Crystal; Space group; Case; Theory; Remark; Result; experiment
LiFeP; P4/nmm; neutral iron-on-lithium antisite, vs. pure elements, 24 atoms/cell; DFT (PBEsol); -; formation energy 1.5 eV; -
Sc₃PbC; P4/mmm; nitrogen at the carbon position, ε_biaxial = -1.5%, strain plane (001) in the ordered-cell basis, N doping level 12.5%; DFT (PBE); -; density of states within about 0.4 eV of the Fermi level 0.497 states/eV per atom; -
ordered Na₀.₇₅Li₁.₂₅O; P-43m; -; PBEsol+D3(BJ); doubtful: the cell and its end members may not have kept one structure; energy of mixing from Li2O and Na2O in the Fm-3m structure 119.6 meV/atom; -
PbCdSSe; P3m1; (11-20) surface, 4.1 Å film; rVV10; -; electron affinity 4.6 eV; -
Sn₂SiGe₃; Cm; -; GFN1-xTB (tight binding); -; "shear modulus (Hill average) 25.35 GPa; Young's modulus (Hill average) 67.55 GPa; highest zone-centre vibration of the computed cell 357.0 cm⁻¹; energy of mixing from SnSi2 and SnGe2 in the Cm structure -60.93 meV/atom; Poisson's ratio (Hill average) 0.332; Vickers hardness (empirical estimate) 3.828 GPa"; -
Ta3CrSe8; -; As substituting for Se (site 3 of 4) in a sheet, 1 in 24; PET-OMat-S (machine-learned potential); -; substitution energy 1.1 eV; -
CuCl (copper(I) chloride); P4₂/ncm; 2D slab, number of layers: 1; hybrid DFT (HSE06); -; ionization potential 6.8 eV; -
ilmenite magnesium metastannate; -; (11-20) slab, 10.5 Å thick film; r2SCAN+D3(BJ); doubtful: it includes the strain energy of another functional's geometry; surface energy 2.0 J/m2; -
NiSi₂ (nickel disilicide); Fm-3m; (110) slab, 7.6 Å thick film; DFT (PBEsol); -; work function 4.7 eV; NiSi2 (Fm-3m): work function 5.03 eV
rock-salt NaCl; Fm-3m; (110) surface, 7.9 Å film; revPBE; -; ionization potential 6.2 eV; NaCl (Fm-3m): ionisation energy 8.54 eV (photoelectric threshold)
In₄GaP₄As; Cm; (010) slab, 8.2 Å thick film; SCAN; -; computed band gap 1.5 eV; -
La₂BiGaBr₃; P4/mmm; -; DFT (PBEsol); -; computed band gap 0.0 eV; -
Ga₃AsSb₂; P3m1; neutral gallium-on-antimony antisite (site 1 of 2), supercell of 24 atoms; LAK; -; density of states within about 0.4 eV of the Fermi level 0.183 states/eV per atom; -
NaBiF4; R-3m; (11-20) surface, 4.1 Å film; DFT (PBEsol); doubtful: it includes the strain energy of another functional's geometry; surface energy 0.2 J/m2; -
BiTaTe4; Pmn21; (100) surface, 5.8 Å film; PW91; doubtful: it includes the strain energy of another functional's geometry; surface energy 0.3 J/m2; -
Pb₃S₂Se; C2/m; (100) slab, 12.9 Å thick film; DFT (PBE); -; "mean distance to the nearest neighbour 2.823 Å; distance between the film's outermost nuclei 11.01 Å; shortest distance between two atoms 2.777 Å"; -
SrSn₂As₂; R-3m; neutral tin self-interstitial, (0001) biaxial strain ε = +1.6%, 35-atom cell, relative to the pure elements; r2SCAN+rVV10; doubtful: it includes the strain energy of another functional's geometry; formation energy 3.4 eV; -
TaW₆Mo; R-3m; -; BLYP; -; density of states within about 0.4 eV of the Fermi level 0.425 states/eV per atom; -
CdInGaO4; R3m; -; DFT (PBEsol); -; electron effective mass 0.15 m_e; -
ordered In₀.₇₅Al₀.₂₅N; C2/m; -; DFT (PBEsol); -; mean distance from Al to its 6 nearest neighbours 2.152 Å; -
MgSnN₂ (magnesium tin nitride); R3m; (11-20) slab, 3.4 Å thick film; DFT (PBEsol); -; "mean distance to the nearest neighbour 1.950 Å; distance between the film's outermost nuclei 1.837 Å; shortest distance between two atoms 1.933 Å"; -
ordered GaSe₀.₂₅S₀.₇₅; P3m1; neutral sulfur-on-selenium antisite, vs. pure elements, 32 atoms/cell; DFT (LDA); doubtful: it includes the strain energy of another functional's geometry; formation energy -0.5 eV; -
K₄SrSe₂F₂; P4/mmm; antimony at the selenium position (4-fold site), Sb doping level: 12.5%; PBEsol+D3; doubtful: it relaxed to a cell whose proportions differ from the given one's by over 8%; "net spin moment of the cell 1 μB; largest spin moment on one atom 0.668 μB"; -
wurtzite aluminum nitride; -; (10-10) slab, 13.5 Å thick film; LAK; -; electron affinity 2.7 eV; AlN (P63mc): electron affinity 1.9 eV
ScGaYAlN₄; Pm; -; DFT (r2SCAN); -; "highest zone-centre vibration of the computed cell 763.2 cm⁻¹; energy of mixing from ScGaAl2N4 and ScGaY2N4 in the Pm structure 7.873 meV/atom"; -
Al₃PAs₂; P3m1; neutral vacant aluminum site (next to 4 As), supercell of 24 atoms; DFT (r2SCAN); -; "mean outward shift of the defect site's first shell of neighbours -0.073 Å; largest shift of a host atom 0.128 Å"; -
TiNb; Cmmm; -; DFT (PBEsol); -; density of states within about 0.4 eV of the Fermi level 1.696 states/eV per atom; -
willemite-II silicon nitride; -; aluminum at the silicon position, 1 out of 12; DFT (PBEsol); -; substitution energy 1.1 eV; -
GeSi₂N₄; Pm; aluminum at the germanium position (site 1 of 2), 1 out of 4; DFT (LDA); doubtful: it includes the strain energy of another functional's geometry; substitution energy -1.0 eV; -
Pb₃SnS₄; P4/mmm; neutral sulfur-on-tin antisite, vs. pure elements, 32 atoms/cell; DFT (PBE); -; formation energy 3.0 eV; -
La2YScO6; Cm; -; DFT (LDA); doubtful: the cell and its end members may not have kept one structure; energy of mixing from LaYO3 and LaScO3 in the C2/m structure 32.99 meV/atom; -
W2HfTiO8; Cmm2; -; DFT (LDA); -; density of states within about 0.4 eV of the Fermi level 0.432 states/eV per atom; -